Within r2SCAN+rVV10, Sb on Se's site in free-standing monolayer GaSe is found to have a stable charge state at midgap Fermi level of -1 e.
Sr- and Ta-codoped o-ZrO2 (Pca2₁), Sr at 6.25% and Ta at 12.5% of the cation sublattice (fully relaxed (zero stress), one Zr26Ta4Sr2O64 SQS realization, single ferroelectric domain, Voigt axes 1 ∥ long lattice vector and 3 ∥ P counted from fluorite) was studied in PBEsol (remark: not checked against measurements), where its piezoelectric coefficient e33 equals -1.23 C/m², its piezoelectric coefficient e31 equals -1.90 C/m², its piezoelectric coefficient e32 equals -1.95 C/m², its piezoelectric coefficient e15 equals -0.15 C/m² and its piezoelectric coefficient e24 equals 1.01 C/m².
the gas-phase protolysis Sb(N(CH3)2)3 + N2H4 → Sb(N(CH3)2)2(NH2NH) + HN(CH3)2 was studied in PW6B95-D3(BJ)//ωB97X-D3(BJ) (remark: the same calculation in ωB97M-V missed its lab check on activation energies; part of the path wasn't followed, so the barrier may be higher), where its enthalpy of activation at 298 K (singlet pathway, from separated reactants) equals 61.0 kJ/mol.
Within HSE06-D3(BJ)//r2SCAN+rVV10, the reaction O-H* + LaCp3 → O-La(C5H5)2* + CpH (first ligand exchange) on hydroxylated α-Al2O3(0001), with 15.3 bridging OH per nm² (1.37 nm² cell) (remark: r2SCAN+rVV10 missed its lab check on barriers) is found to have an activation energy from the adsorbed state of 1.55 eV, a transition state energy ETS referenced to the non-interacting reactants of -0.20 eV, a reverse barrier from the adsorbed products of 1.17 eV and an effective barrier with desorption included (largest climb from any state to a later one along the reaction path) of 1.55 eV.
Within TASK, a Si vacancy near the Si2N2O/Si(001) interface (9.0 Å deep on the Si side of interface 2, 4 Si bonds at the site) (remark: one site in one model; the defect moves or rebonds away from this site; the same calculation in HSE06 missed its lab check) is found to have a (-1/-2) charge transition level above the Si VBM of 0.78 eV.
The recoil ejection of SF2 from the surface of monolayer MoS2 decorated with F at 1.4 per nm² (SF2 with 3 S-Mo bonds to the surface given a translational kick straight out along the normal, its S starting 1.35 Å under the highest atom, in a 1.40 nm² cell at 0 K) was studied in r2SCAN molecular dynamics (remark: not checked against measurements; may be off, as the trajectory didn't conserve energy well; the threshold for a recoil of one of its atoms alone could be quite different), where its recoil ejection threshold equals 2.50 eV and its threshold recoil energy / frozen-atom removal energy equals 0.88.
Within r2SCAN on r2SCAN+rVV10 geometries, the reaction Se-Se + H2S → Se-SH + H-Se of one molecule with one Se-Se bond in GeSe2 (amorphous) (mean value for 3 representative bonds) (remark: the same calculation in r2SCAN+rVV10 missed its lab check on reaction energies; a learned potential made the glass; many such bonds gave no path) is found to have a reaction energy ΔE referenced to the isolated molecule and the bare glass, negative if favorable of 0.54 eV.
Within r2SCAN+rVV10, a free-standing (111) film of 6 cation layers cut from polar orthorhombic (Pca21) Hf0.5Zr0.5O2 (polar axis c, Hf and Zr in alternate planes, with 1 × (OH⁻ added on the positive face and H⁺ added on the negative face), doped with 1 Si for Hf per 45 Å² cell, dopants in the outermost cation layer at the polarization's positive face) (remark: not checked against measurements) is found to have a mean doping-induced bond-vector change in cation layer 1 from the positive polar face of 0.71 angstrom, a mean doping-induced bond-vector change in cation layer 2 from the positive polar face of 0.19 angstrom, a mean doping-induced bond-vector change in cation layer 3 from the positive polar face of 0.06 angstrom, a mean doping-induced bond-vector change in cation layer 4 from the positive polar face of 0.02 angstrom, a mean doping-induced bond-vector change in cation layer 5 from the positive polar face of 0.01 angstrom and a mean doping-induced bond-vector change in cation layer 6 from the positive polar face of 0.00 angstrom.
SiH2Cl2 coadsorbed with a pre-existing C6H6 adlayer (1.7 per nm²) on Si-terminated C54-TiSi2(111) (periodic surface cell of 1.82 square nanometres) was studied in optB88-vdW//rev-vdW-DF2 (remark: the same calculation in rev-vdW-DF2 missed its lab check on clean surfaces; it may split as it lands), where its adsorption energy ΔE_ads (exothermic negative) equals -0.70 eV.
Within PBEsol ΔSCF on r2SCAN+rVV10 geometries, an N atom (bonded to 2 H and C, and to Si of the surface; donating an H bond to O) of intact adsorbed (3-aminopropyl)triethoxysilane on amorphous SiO2 with 4.1 F per nm² (coverage 0.69 per nm²) (remark: not checked against measurements; one small patch, and a learned potential made the glass; the surface is metastable, as it has a lower form) is found to have a core-level N 1s binding-energy shift (relative to N bonded to 2 H and C in gaseous APTES) of 1.61 eV.
perovskite BaZrO3 with 2 Hf for Zr in 8 formula units (one quasi-random cell, stress-free, space group Cmcm) was studied in r2SCAN+rVV10 (remark: not checked against measurements; its symmetry isn't settled), where its average length of the bonds to barium equals 2.960 angstrom, its minimum bond length around Ba equals 2.930 angstrom, its effective coordination number (ECN) of barium equals 12.0, its maximum deviation of barium from its ideal crystallographic position equals 0.01 angstrom, its average length of the bonds to hafnium equals 2.087 angstrom and its minimum bond length around Hf equals 2.083 angstrom.
a shorted capacitor of polar (Pca21) Hf0.5Zr0.5O2 (111) between Rh(111) electrodes (6 cation planes thick, ordered alloy, fcc Rh strained to fit the film, abrupt single-domain model, polarization counted from cubic fluorite, with 1 O added for each outermost cation at its top interface, at the top electrode) was studied in PBEsol on r2SCAN+rVV10 geometries (remark: the same calculation in r2SCAN+rVV10 missed its lab check; includes any change in the interface's bonding), where its switching-induced shift of the electron injection barrier (P away from minus toward the electrode) equals -0.16 eV.
Within harmonic transition-state theory on optB88-vdW//rev-vdW-DF2, the reaction Ni(tmeda)(C2H5)Cl* → Ni(tmeda)Cl* + C2H5* on Al-terminated NiAl(100) (tmeda: tetramethylethylenediamine) (remark: the same calculation in rev-vdW-DF2 missed its lab check on barriers; no saddle, as the path falls straight to the products) is found to have a log10 of the reverse rate coefficient in s⁻¹ per surface site at 300 °C, for unit coverages of the reacting species of -9.4.
The Al_N defect in wurtzite aluminum nitride (N↑ − N↓ equivalent to 2 μB at q = 0 and 1 μB at q = -1) was studied in HSE06, where its generalized coordinate change ΔQ, charge states 0/-1 equals 1.51 amu^½ Å and its maximum ionic displacement between the 0 and -1 charge states equals 0.12 angstrom.
an antiparallel bilayer of MgCl2 on ZrS2 in AbC AcB stacking (sites lettered from the bottom, anions in capitals, strained to a common lattice) was studied in rev-vdW-DF2 with spin-orbit coupling (remark: not checked against measurements), where its valence-band maximum (VBM) at Γ vs. vacuum above the slab equals -6.447 eV, its VBM weight on layer 1 from the bottom equals 100 %, its VBM weight on layer 2 from the bottom equals 0.00 %, its CBM energy at the M point referenced to the top-surface vacuum level equals -5.407 eV, its contribution of layer 1 from the bottom to the conduction band minimum equals 100 % and its contribution of layer 2 from the bottom to the conduction band minimum equals 0.00 %.
A Ga atom (bonded to 4 O at 1.83 to 1.85 Å) in a-GaZnO (Ga:Zn = 1:2) (quenched, defect-free, sample ID 7) was studied in HSE06 on r2SCAN geometries (remark: such values missed their lab check; a learned potential made the glass), where its ⁷¹Ga C_Q equals 4.7 MHz.
An In atom (with a share of the trapped electrons; neighbours O at 2.13, 2.20 and 2.30 Å; nearest metal In at 2.93 Å; 3.19 Å from the defect) at interstitial H (charge -1; as a hydroxyl; nearest metals Ga at 2.6 Å, Ga at 2.7 Å, In at 2.7 Å, In at 2.8 Å and In at 3.2 Å) in amorphous indium gallium zinc oxide with an atomic ratio of In:Ga:Zn = 3:1:1 was studied in r2SCAN (remark: not checked against measurements; a learned potential made the glass; metals trap two of the electrons, and in HSE06 such forms are almost never as stable as charge +1; without the cell's charged background, about 0.2 eV higher per unit of positive charge; with the core hole its sign may differ), where its initial-state In 1s core-level shift (CLS) from the mean In binding energy in the defect-free film equals 0.45 eV and its initial-state indium 1s core-electron binding energy minus that of the same atom without the defect equals 0.14 eV.
An O atom (bonded to 2 Ga and 1 Zn at 1.82 to 2.20 Å) in a-GaZnO (Ga:Zn = 2:1) (quenched, defect-free, sample ID 3) was studied in HSE06 on r2SCAN geometries (remark: such values missed their lab check; a learned potential made the glass), where its NQCC C_Q for ¹⁷O equals 4.59 MHz.
Within PBEsol, amorphous Ti36Si54O10 (a-Ti36Si54O10) (quenched from the melt) (remark: not fully relaxed; a learned potential made the glass) is found to have a smallest distance between two oxygen atoms of 2.44 angstrom, an O–Ti distance of closest approach of 1.88 angstrom, an O–Si distance of closest approach of 1.71 angstrom, a smallest distance between two titanium atoms of 2.72 angstrom, a Ti–Si distance of closest approach of 2.41 angstrom and a smallest distance between two silicon atoms of 2.26 angstrom.
tetragonal P42/nmc HfO2 with Pr substituting 18.8% of the cation sites and charge-compensating vacancies on 4.69% of the O sites (fully relaxed Hf26Pr6O61 supercell, one special quasi-random structure) was studied in r2SCAN+rVV10 (remark: the tetragonal cell is distorted, and is tetragonal only on average; nearer to cubic than to tetragonal), where its mean Born charge of praseodymium equals 4.14 e, its mean Born charge of hafnium equals 5.21 e and its mean Born charge of oxygen equals -2.63 e.
Within r2SCAN ΔSCF on r2SCAN+rVV10 geometries, a C atom (in C2H2; bonded to H and C, and to Si of the surface) of reacted C2H2 (inserted into a surface Ge-Si bond) on Si0.5Ge0.5(100)-(2×1), with one H on each dimer atom (coverage 0.82 per nm²) (remark: one random arrangement of the alloy; other products may be lower; less sure, as electrons probably drifted into a level that the hole pulls down) is found to have an EB(C 1s) (adsorbate-free surface E_vac = 0, calibrated to one experimental line) of 288.39 eV.
Within r2SCAN molecular dynamics, the B knock-on in boron nitride (hexagonal BN structure, bonded to 3 N, 192-atom cell at 0 K, at r2SCAN+rVV10's lattice, kicked about 3° off [11-20], 33° from pointing at a bonded neighbour, on a line that passes 0.1 Å from the B atom 2.5 Å ahead, one trajectory after a recoil of 81 eV) is found to have a final N_vac(B) of 0.00, a final N_vac(N) of 1, a number of surviving interstitials, off-site atoms and antisites of 1, a number of replacement atoms (excluding antisites) of 0.00 and a final distance of the primary recoil atom from its original lattice site of 0.0 angstrom.
An ordered monolayer of the phosphonic acid C8H19O3P (R-PO(OH)2 → RPO3* + H2, R = octyl) on bare (110)-oriented tantalum surface (2-molecule cell, 5.21 molecules/nm²) was studied in optB88-vdW on rev-vdW-DF2 geometries (remark: not checked against measurements), where its reaction energy per molecule relative to the uncoated surface and gas-phase molecules (negative = favorable) equals -4.52 eV.
Within r2SCAN, vacancy-mediated Os diffusion in Ni2Al3 [P-3m1, no. 164] (replacing aluminum, with an aluminum-site vacancy as its partner) (remark: in the lowest pair an atom of Ni has filled the Al vacancy and left its own site empty) is found to have a Bader charge of Os in the lowest-energy configuration of -1.29 e, a local magnetic moment on Os in the most stable configuration of 0 μ_B, a ground-state relaxation volume of -8.0 Å3, a shortest Os-Ni distance in the lowest-energy state of 2.43 angstrom and a shortest Os-Al distance in the lowest-energy state of 2.73 angstrom.
An O atom (bonded to 1 In, 1 Ga and 1 Zn; 2.66 Å from the defect) at an O vacancy (charge +2; the missing O was bonded to 1 In and 2 Zn; nearest metals Zn at 2.0 Å, In at 2.2 Å, Zn at 2.4 Å, Ga at 2.7 Å and Ga at 2.7 Å) in a-InGaZnO4 was studied in r2SCAN (remark: such values missed their lab check; a learned potential made the glass), where its NQCC C_Q for ¹⁷O equals 5.79 MHz and its asymmetry parameter of the nuclear quadrupole interaction equals 0.34.
An O atom (bonded to 3 Ga; 2.47 Å from the defect) at an O vacancy (charge +2; the missing O was bonded to 3 Ga; nearest metals Ga at 2.3 Å, Ga at 2.3 Å, Ga at 2.9 Å, Ga at 3.0 Å and Zn at 3.3 Å) in a-GaZnO (Ga:Zn = 5:1) was studied in r2SCAN (remark: not checked against measurements; a learned potential made the glass; includes a lasting rearrangement of the glass; without the cell's charged background, about 0.2 eV higher per unit of positive charge; with the core hole its sign may differ), where its initial-state O 1s core-level shift (CLS) from the mean O binding energy in the defect-free film equals 1.21 eV and its initial-state oxygen 1s core-electron binding energy minus that of the same atom without the defect equals 0.62 eV.
The reaction NH3(g) + CH3* → NH2* + CH4(g) (exchange with a surface group; the molecule's H atom bonds to the surface group's C atom, and the rest of the molecule stays on the surface) at a surface Ga atom on otherwise clean (10-10)-oriented GaN surface (H on an adjacent N, 1.32 nm² surface cell) was studied in ωB97M-V//r2SCAN+rVV10 (remark: not checked against measurements), where its E_ads before reaction (negative = bound) equals -1.66 eV, its reaction energy from separated reactants to separated products equals -0.42 eV, its reaction energy from separated reactants to adsorbed products, before desorption equals -0.74 eV and its desorption energy of the volatile product equals 0.32 eV.
Within r2SCAN+rVV10, the reaction Al(HCOO)* + F* + HCOOH(g) → Al(HCOO)2* + HF(g) at a top Al atom (originally bonded to 5 F) on α-AlF3 (11-20) surface (in-plane supercell area: 1.39 nm2) (remark: not checked against measurements) is found to have a reaction energy for uptake of the ligand of -1.10 eV.
Within r2SCAN, Mn hopping between interstitial positions in iridium monosilicide [Pnma, no. 62] (short axis b, intermediate axis a, long axis c) (remark: not checked against measurements) is found to have an Em along [010] of 1.35 eV, a migration barrier within the (100) plane of 1.40 eV, a barrier to long-range 3D migration of 1.75 eV and a solution energy at the highest saddle point, relative to bulk Mn of 2.90 eV.
The Ar_i defect in ordered Mg0.5Zn0.5Se [P-4m2, no. 115] (ordered alloy, elemental reference states for all atomic chemical potentials) was studied in HSE06 (remark: a lower state may be missing; not checked against measurements), where its energy of defect formation with the Fermi level at the gap centre equals 3.35 eV, its most stable charge state with the Fermi level at midgap equals 0.00 e, its defect formation energy ΔHD,q (q = +2, EF = EV) equals 1.84 eV and its defect formation energy ΔHD,q (q = 0, EF = EV) equals 3.35 eV.
a Si dangling orbital (•Si≡Ge2O) in the near-interface region of HfO2/SiO2 on (001)-oriented Si0.75Ge0.25 strained to the Si lattice (0.4 Å into the Si0.75Ge0.25 from interface 4, the lower (001) face of Si0.75Ge0.25 against SiO2, total charge 0, reaction: Si• + HF → Si-F + H) was studied in r2SCAN+rVV10 + transition-state theory with a kT/h prefactor (remark: one path at one site in one model; the released atom ends up bonded, not free; an end point may not be fully relaxed; more than one step, with one saddle converged; not checked against measurements), where its zero-point-corrected log10 of the reverse reaction rate in s⁻¹ at 125 °C equals -19.4 and its zero-point-corrected log10 of the reverse reaction rate in s⁻¹ at 400 °C equals -6.0.
Within harmonic transition-state theory on optB88-vdW//rev-vdW-DF2, the reaction Co(tmeda)Cl2* → Co(tmeda)Cl* + Cl* on Si-terminated CoSi2(111) precovered with 6.1 I per nm² (1.49 nm² cell, tmeda: tetramethylethylenediamine) (remark: the same calculation in rev-vdW-DF2 missed its lab check on clean surfaces' barriers; the layer rearranges into a higher form than its reference, and a lower one may exist; the search may have missed a lower arrangement of the layer; any barrier to entering the layer is left out; no saddle, and the path may rise further; may be too fast, as any rise to the separated fragments isn't counted) is found to have a log10 of the reactive sticking coefficient at 300 °C, neglecting site blocking by the layer of -10.1.